| Crystal | Space group | Functional | Energy of mixing from B2AsSb and B2PSb in the P-4m2 structure [meV/atom] |
|---|---|---|---|
| tetragonal AsB4PSb2 | P-42m, tetragonal | MACE-MPA-0 (machine-learned potential) | -9.340 |